overall ALD reaction Ru(PF₃)₅(g) + 15 CH₃CH₂OH(g) → Ru(s) + 15 CH₃CHO(g) + 5 PH₃(g) + 15 HF(g)
functional: optB88-vdW//rev-vdW-DF2
remark: this method missed its lab check, putting depositions too far uphill
reaction energy (electronic): 22.61 eV
reaction Gibbs energy at 200 °C with all gaseous species at partial pressures of 1 bar: 5.53 eV
reaction Gibbs energy at 300 °C with all gaseous species at partial pressures of 1 bar: 2.61 eV
reaction Gibbs energy at 400 °C with all gaseous species at partial pressures of 1 bar: -0.33 eV

reaction 2 RuCl4(g) + 17/3 SiH3N(CH3)2(g) → Ru2Si3(s) + 8/3 SiHCl3(g) + 17/3 CH3NCH2(g) + 10 H2(g)
functional: rev-vdW-DF2
remark: this method missed its lab check, putting depositions too far uphill
reaction energy (electronic): -5.47 eV
reaction Gibbs energy at 200 °C with all gaseous species at partial pressures of 1 bar: -12.64 eV
reaction Gibbs energy at 300 °C with all gaseous species at partial pressures of 1 bar: -13.88 eV
reaction Gibbs energy at 400 °C with all gaseous species at partial pressures of 1 bar: -15.13 eV

reaction 9/2 Mo(s) + N2O(g) → 2 Mo2N(s) + 1/2 MoO2(s)
functional: optB88-vdW//rev-vdW-DF2
remark: not checked against measurements
reaction energy (electronic): -5.90 eV
reaction Gibbs energy at 200 °C with all gaseous species at partial pressures of 1 bar: -5.13 eV
reaction Gibbs energy at 300 °C with all gaseous species at partial pressures of 1 bar: -4.95 eV
reaction Gibbs energy at 400 °C with all gaseous species at partial pressures of 1 bar: -4.79 eV

reaction 1/2 [CoCl2]2(g) + 5/3 SiH3CH3(g) → CoSi(s) + 2/3 SiCl3CH3(g) + 5/2 H2(g) + CH3(g)
functional: RPBE//rev-vdW-DF2
remark: this method missed its lab check, putting depositions too far uphill
reaction energy (electronic): -0.98 eV
reaction Gibbs energy at 200 °C with all gaseous species at partial pressures of 1 bar: -2.00 eV
reaction Gibbs energy at 300 °C with all gaseous species at partial pressures of 1 bar: -2.18 eV
reaction Gibbs energy at 400 °C with all gaseous species at partial pressures of 1 bar: -2.36 eV

reaction 3 MoH2Cp2(g) + 2 Si2Cl6(g) → Mo3Si(s) + 3 SiCl4(g) + 6 CpH(g)
functional: RPBE//rev-vdW-DF2
remark: this method missed its lab check, putting depositions too far uphill
reaction energy (electronic): -1.83 eV
reaction Gibbs energy at 200 °C with all gaseous species at partial pressures of 1 bar: -4.73 eV
reaction Gibbs energy at 300 °C with all gaseous species at partial pressures of 1 bar: -5.37 eV
reaction Gibbs energy at 400 °C with all gaseous species at partial pressures of 1 bar: -5.98 eV

reaction 6 Al(C2H5)3(g) + 1/2 [ScI3]2(g) → Al3Sc(s) + 3 Al(C2H5)2I(g) + 12 C2H4(g) + 6 H2(g)
functional: RPBE//rev-vdW-DF2
remark: this method missed its lab check, putting depositions too far uphill
reaction energy (electronic): 9.09 eV
reaction Gibbs energy at 200 °C with all gaseous species at partial pressures of 1 bar: -1.47 eV
reaction Gibbs energy at 300 °C with all gaseous species at partial pressures of 1 bar: -3.32 eV
reaction Gibbs energy at 400 °C with all gaseous species at partial pressures of 1 bar: -5.16 eV

reaction 8 Mo(s) + (CH3)2NNH2(g) → 2 Mo2C(s) + 2 Mo2N(s) + 4 H2(g)
functional: rev-vdW-DF2
remark: not checked against measurements
reaction energy (electronic): -3.04 eV
reaction Gibbs energy at 200 °C with all gaseous species at partial pressures of 1 bar: -5.58 eV
reaction Gibbs energy at 300 °C with all gaseous species at partial pressures of 1 bar: -5.91 eV
reaction Gibbs energy at 400 °C with all gaseous species at partial pressures of 1 bar: -6.26 eV

the reaction TiCpCl3(g) + 15/2 [AlH(CH3)2]2(g) → Al3Ti(s) + AlCp(g) + 10 Al(CH3)3(g) + AlCl3(g) + 15/2 H2(g)
functional: RPBE//rev-vdW-DF2
remark: this method missed its lab check, putting depositions too far uphill
reaction energy (electronic): 4.69 eV
reaction Gibbs energy at 200 °C with all gaseous species at partial pressures of 1 bar: -3.31 eV
reaction Gibbs energy at 300 °C with all gaseous species at partial pressures of 1 bar: -4.83 eV
reaction Gibbs energy at 400 °C with all gaseous species at partial pressures of 1 bar: -6.35 eV

reaction 2 Al(CH3)3(g) + 5 MoO2Br2(g) → Mo(s) + 4 MoOBr2(g) + 2 AlBr(g) + 6 CO(g) + 9 H2(g)
functional: rev-vdW-DF2
remark: this method missed its lab check, putting depositions too far uphill
reaction energy (electronic): 20.12 eV
reaction Gibbs energy at 200 °C with all gaseous species at partial pressures of 1 bar: 9.24 eV
reaction Gibbs energy at 300 °C with all gaseous species at partial pressures of 1 bar: 7.36 eV
reaction Gibbs energy at 400 °C with all gaseous species at partial pressures of 1 bar: 5.47 eV

reaction Ir(acac)(CO)2(g) + 10 H2O(g) → Ir(s) + 7 CO2(g) + 27/2 H2(g), acac: acetylacetonate
functional: r2SCAN+rVV10//rev-vdW-DF2
remark: this method missed its lab check, putting depositions too far uphill
reaction energy (electronic): 5.27 eV
reaction Gibbs energy at 200 °C with all gaseous species at partial pressures of 1 bar: -2.02 eV
reaction Gibbs energy at 300 °C with all gaseous species at partial pressures of 1 bar: -3.03 eV
reaction Gibbs energy at 400 °C with all gaseous species at partial pressures of 1 bar: -4.07 eV

the reaction TiCpCl3(g) + 3 Al(CH3)3(g) + 9/2 H2(g) → TiAl(s) + AlCp(g) + AlCl3(g) + 9 CH4(g)
functional: optB88-vdW//rev-vdW-DF2
remark: this method missed its lab check, putting depositions too far uphill
reaction energy (electronic): -3.90 eV
reaction Gibbs energy at 200 °C with all gaseous species at partial pressures of 1 bar: -3.96 eV
reaction Gibbs energy at 300 °C with all gaseous species at partial pressures of 1 bar: -4.11 eV
reaction Gibbs energy at 400 °C with all gaseous species at partial pressures of 1 bar: -4.23 eV

reaction 2 Co(iPr-amd)2(g) + 9 Al(CH3)3(g) + 3/2 H2(g) → Co2Al9(s) + 10 CH3CHCH2(g) + 8 HCN(g) + 21 CH4(g), iPr-amd: N,N'-diisopropylacetamidinate
functional: rev-vdW-DF2
remark: this method missed its lab check, putting depositions too far uphill
reaction energy (electronic): 1.71 eV
reaction Gibbs energy at 200 °C with all gaseous species at partial pressures of 1 bar: -15.89 eV
reaction Gibbs energy at 300 °C with all gaseous species at partial pressures of 1 bar: -19.30 eV
reaction Gibbs energy at 400 °C with all gaseous species at partial pressures of 1 bar: -22.64 eV

the reaction Rh(MeCp)(chd)(g) → Rh(s) + cyclo[C(CH2)CHCHCHCH](g) + C6H6(g) + 3/2 H2(g), chd: 1,3-cyclohexadiene
functional: rev-vdW-DF2
remark: this method missed its lab check, putting depositions too far uphill
reaction energy (electronic): 1.12 eV
reaction Gibbs energy at 200 °C with all gaseous species at partial pressures of 1 bar: -0.93 eV
reaction Gibbs energy at 300 °C with all gaseous species at partial pressures of 1 bar: -1.29 eV
reaction Gibbs energy at 400 °C with all gaseous species at partial pressures of 1 bar: -1.64 eV

reaction 4 RhSi(s) + Rh(CH2CHCH2)(CO)2(g) → Rh5Si3(s) + SiO2(s) + 15/4 C(s) + 5/4 CH4(g)
functional: RPBE//rev-vdW-DF2
remark: this method missed its lab check, putting depositions too far uphill
reaction energy (electronic): -5.54 eV
reaction Gibbs energy at 200 °C with all gaseous species at partial pressures of 1 bar: -5.08 eV
reaction Gibbs energy at 300 °C with all gaseous species at partial pressures of 1 bar: -5.00 eV
reaction Gibbs energy at 400 °C with all gaseous species at partial pressures of 1 bar: -4.91 eV

reaction 3/2 NiSi2(s) + NiCl2(g) → 5/2 NiSi(s) + 1/2 SiCl4(g)
functional: r2SCAN+rVV10//rev-vdW-DF2
remark: this method missed its lab check, putting depositions too far uphill
reaction energy (electronic): -3.46 eV
reaction Gibbs energy at 200 °C with all gaseous species at partial pressures of 1 bar: -2.91 eV
reaction Gibbs energy at 300 °C with all gaseous species at partial pressures of 1 bar: -2.80 eV
reaction Gibbs energy at 400 °C with all gaseous species at partial pressures of 1 bar: -2.69 eV

reaction Ru(EtCp)2(g) + SiH3CH3(g) → RuSi(s) + 2 cyclo[C(CHCH3)CHCHCHCH](g) + 1/7 cyclo[C(CCH2)CHCHCHCH](g) + 25/7 H2(g)
functional: optB88-vdW//rev-vdW-DF2
remark: this method missed its lab check, putting depositions too far uphill
reaction energy (electronic): 2.37 eV
reaction Gibbs energy at 200 °C with all gaseous species at partial pressures of 1 bar: -0.63 eV
reaction Gibbs energy at 300 °C with all gaseous species at partial pressures of 1 bar: -1.15 eV
reaction Gibbs energy at 400 °C with all gaseous species at partial pressures of 1 bar: -1.66 eV

reaction NiCp(NO)(g) + 4 Al(CH3)3(g) → NiAl3(s) + AlCp(g) + HCN(g) + CO(g) + 5/2 H2(g) + 10 CH3(g)
functional: optB88-vdW//rev-vdW-DF2
remark: this method missed its lab check, putting depositions too far uphill
reaction energy (electronic): 18.29 eV
reaction Gibbs energy at 200 °C with all gaseous species at partial pressures of 1 bar: 10.53 eV
reaction Gibbs energy at 300 °C with all gaseous species at partial pressures of 1 bar: 9.19 eV
reaction Gibbs energy at 400 °C with all gaseous species at partial pressures of 1 bar: 7.87 eV

reaction Pt(MeCp)(CH3)3(g) + 1/2 Si2H6(g) → PtSi(s) + cyclo[C(CH2)CHCHCHCH](g) + 3/2 C2H4(g) + 7/2 H2(g)
functional: RPBE//rev-vdW-DF2
remark: this method missed its lab check, putting depositions too far uphill
reaction energy (electronic): -0.02 eV
reaction Gibbs energy at 200 °C with all gaseous species at partial pressures of 1 bar: -3.15 eV
reaction Gibbs energy at 300 °C with all gaseous species at partial pressures of 1 bar: -3.69 eV
reaction Gibbs energy at 400 °C with all gaseous species at partial pressures of 1 bar: -4.23 eV

reaction Cu(s) + Zn(C2H5)2(g) → CuZn(s) + 3/2 C(s) + 5/2 CH4(g)
functional: RPBE//rev-vdW-DF2
remark: this method missed its lab check, putting depositions too far uphill
reaction energy (electronic): -2.02 eV
reaction Gibbs energy at 200 °C with all gaseous species at partial pressures of 1 bar: -2.81 eV
reaction Gibbs energy at 300 °C with all gaseous species at partial pressures of 1 bar: -2.95 eV
reaction Gibbs energy at 400 °C with all gaseous species at partial pressures of 1 bar: -3.09 eV

reaction Co(CH2CHCH2)(CO)3(g) + 4 SiH2I2(g) → CoSi2(s) + 2 SiI4(g) + CH3CHCH2(g) + 3 CO(g) + 7/2 H2(g)
functional: r2SCAN+rVV10//rev-vdW-DF2
remark: this method missed its lab check, putting depositions too far uphill
reaction energy (electronic): 0.44 eV
reaction Gibbs energy at 200 °C with all gaseous species at partial pressures of 1 bar: -2.16 eV
reaction Gibbs energy at 300 °C with all gaseous species at partial pressures of 1 bar: -2.65 eV
reaction Gibbs energy at 400 °C with all gaseous species at partial pressures of 1 bar: -3.15 eV

the reaction 3 Ni(CH2CHCH2)2(g) + SiH4(g) → Ni3Si(s) + 5 CH3CHCH2(g) + CH2CCH2(g)
functional: r2SCAN+rVV10//rev-vdW-DF2
remark: this method missed its lab check, putting depositions too far uphill
reaction energy (electronic): -5.13 eV
reaction Gibbs energy at 200 °C with all gaseous species at partial pressures of 1 bar: -6.71 eV
reaction Gibbs energy at 300 °C with all gaseous species at partial pressures of 1 bar: -7.09 eV
reaction Gibbs energy at 400 °C with all gaseous species at partial pressures of 1 bar: -7.47 eV

reaction 2 NiCp(NO)(g) + SiCl4(g) + 8 H2(g) → Ni2Si(s) + 2 CpH(g) + 4 HCl(g) + 2 NH3(g) + 2 H2O(g)
functional: r2SCAN+rVV10//rev-vdW-DF2
remark: this method missed its lab check, putting depositions too far uphill
reaction energy (electronic): -5.72 eV
reaction Gibbs energy at 200 °C with all gaseous species at partial pressures of 1 bar: -4.77 eV
reaction Gibbs energy at 300 °C with all gaseous species at partial pressures of 1 bar: -4.79 eV
reaction Gibbs energy at 400 °C with all gaseous species at partial pressures of 1 bar: -4.79 eV

reaction 2 Al(CH3CH(CH2)CH3)3(g) + 1/2 [RhCl(PF3)2]2(g) → RhAl(s) + Al(CH3CH(CH2)CH3)2Cl(g) + 4 CH3C(CH2)CH3(g) + 2 PF3(g) + 2 H2(g)
functional: r2SCAN+rVV10//rev-vdW-DF2
remark: this method missed its lab check, putting depositions too far uphill
reaction energy (electronic): 1.20 eV
reaction Gibbs energy at 200 °C with all gaseous species at partial pressures of 1 bar: -4.23 eV
reaction Gibbs energy at 300 °C with all gaseous species at partial pressures of 1 bar: -5.21 eV
reaction Gibbs energy at 400 °C with all gaseous species at partial pressures of 1 bar: -6.18 eV

reaction WO₂Cl₂(g) + 10 SiH₃Cl(g) → WSi₂(s) + 6 SiCl₂(g) + 2 SiO(g) + 15 H₂(g), per WO₂Cl₂ consumed
functional: rev-vdW-DF2
remark: this method missed its lab check, putting depositions too far uphill
reaction energy (electronic): 8.41 eV
reaction Gibbs energy at 200 °C with all gaseous species at partial pressures of 1 bar: 0.64 eV
reaction Gibbs energy at 300 °C with all gaseous species at partial pressures of 1 bar: -0.80 eV
reaction Gibbs energy at 400 °C with all gaseous species at partial pressures of 1 bar: -2.25 eV